Computed values

Ba$_2$Sc$_2$Se$_5$ [#63]
functional: DFT (r2SCAN)
net magnetization: 0.00 μB per atom

Ag2MnSe3S [P21/c]
functional: r2SCAN+rVV10
E$_f$: -0.34 eV per atom

CsSmSe2 [R-3m]
functional: r2SCAN+rVV10
cell volume per atom: 33.2 A^3/atom

C$_7$Re$_{10}$W$_2$ [#166], (10$\bar{1}$7)-oriented surface
functional: DFT (r2SCAN)
surface energy: 3.69 J/m²

SrTe [I-43m], (110) surface
functional: r2SCAN+rVV10
surface energy: 0.48 J/m²

MnN$_2$ [#205]
functional: DFT (r2SCAN)
net magnetization: 1.00 μB per atom

Nb$_2$O$_7$Rh [#127]
functional: r2SCAN+rVV10
crystal density: 5.23 g/cc
energy above the convex hull of competing phases: 227 meV/atom
atomisation energy per atom: 6.06 eV per atom
electronic DOS g(E$_F$): 0.06 per eV per atom

CrMnTi$_2$ [#225]
functional: DFT (r2SCAN)
maximum atomic magnetic moment μ$_{max}$: 2.41 μ_B
net magnetization: 0.56 T
abs((N_↑ − N_↓)/(N_↑ + N_↓)) at E$_F$: 75 %
magnetic energy difference ΔE = E$_{other}$ − E$_{FM}$ (lowest-energy other order): 37 meV per magnetic atom

Cu3ScO3 [P2221]
functional: DFT (r2SCAN)
crystal density: 5.54 g/cc
energy above the convex hull of competing phases: 78 meV/atom
atomisation energy per atom: 5.09 eV per atom

Fe$_{12}$H$_2$K$_4$O$_{21}$ [#12]
functional: r2SCAN+U
maximum atomic magnetic moment μ$_{max}$: 3.97 μ_B
net magnetization: 0.00 T
magnetic energy difference ΔE = E$_{other}$ − E$_{FM}$ (lowest-energy other order): -267 meV per magnetic atom

Co$_2$GeO$_6$Sr [#167]
functional: r2SCAN+U
cell volume per atom: 12.2 A^3/atom

FeGaHf [#189]
functional: DFT (r2SCAN)
cell volume per atom: 16.1 A^3/atom

C$_4$HfZr$_4$ [#15]
functional: DFT (r2SCAN)
cell volume per atom: 14.4 A^3/atom

Sr2CrTcO6 [R-3]
functional: r2SCAN linear response
magnon bandwidth from linear-response theory: 195 meV
θ$_{CW}$ (linear response): 684 K
Curie temperature T$_C$ in the mean-field approximation (linear-response method): 684 K

monoclinic As1 Na1 O5 Tc1 [C2/c, #15]
functional: hybrid DFT (HSE06)
maximum atomic magnetic moment μ$_{max}$: 1.51 μ_B
net magnetization: 0.00 T
magnetic energy difference ΔE = E$_{other}$ − E$_{FM}$ (lowest-energy other order): -206 meV per magnetic atom

V4Zn2N [Fd-3m]
functional: DFT (r2SCAN)
E$_f$: -0.38 eV per atom

AlB$_4$Y [#55]
functional: DFT (r2SCAN)
G: 158 GPa
Young's modulus E: 367 GPa

HgP2 [P63/mmc]
functional: hybrid DFT (HSE06)
calculated electronic band gap: 0.41 eV

Ag$_2$O$_5$PtZr [#14]
functional: DFT (r2SCAN)
cell volume per atom: 12.6 A^3/atom

Mn$_3$O$_8$W$_2$ [#15]
functional: r2SCAN+U
calculated electronic band gap: 1.69 eV

Be$_6$C$_2$MgN$_2$ [#160]
functional: DFT (r2SCAN)
cell volume per atom: 7.5 A^3/atom

CrRu2 [Cmcm], double counting: fixed, bands: pbesol, kelvin: 600
functional: PBEsol+DMFT at 600 K with a fixed double counting
magnetic-ion contribution to the states at the poorer edge of the DMFT gap (0 if there is no gap or a wide band sets it): 0.00 %

AlFeMnTi [#216]
functional: DFT (r2SCAN)
maximum atomic magnetic moment μ$_{max}$: 3.27 μ_B
net magnetization: 0.87 T
abs((N_↑ − N_↓)/(N_↑ + N_↓)) at E$_F$: 15 %
magnetic energy difference ΔE = E$_{other}$ − E$_{FM}$ (lowest-energy other order): 127 meV per magnetic atom

GaLiN$_2$Zn [#186]
functional: hybrid DFT (HSE06)
calculated electronic band gap: 1.49 eV

GeRuTi$_4$ [#36]
functional: DFT (r2SCAN)
cell volume per atom: 16.1 A^3/atom

GeMn$_9$Nb$_5$Sn$_4$Ti [#82]
functional: DFT (r2SCAN)
bulk modulus K: 115 GPa

CoS$_6$Ta$_2$ [#143]
functional: a learned potential, on a structure that the potential relaxed and DFT didn't
mean atomic volume of the structure optimised with a machine-learned potential and not with DFT: 18.49 A^3/atom
MLFF formation energy E$_{form}$ of the MLFF-optimised structure without DFT re-optimisation: -0.921 eV per atom
energy relative to competing phases from a machine-learning potential, on a geometry optimized with the potential but not with DFT: 45 meV/atom

HTlV [#59]
functional: DFT (r2SCAN)
cell volume per atom: 15.3 A^3/atom

orthorhombic zinc silicon nitride [#33]
functional: DFT (r2SCAN)
bulk modulus K: 214 GPa

O$_2$Sc$_2$Sr [#4]
functional: DFT (r2SCAN)
cell volume per atom: 20.4 A^3/atom

HfCoPdSn [F-43m]
functional: r2SCAN+rVV10
net magnetization: 0.00 μB per atom

Cl$_{12}$OsTe$_2$ [#2]
functional: r2SCAN+rVV10
crystal density: 3.62 g/cc
energy above the convex hull of competing phases: 2 meV/atom
atomisation energy per atom: 2.72 eV per atom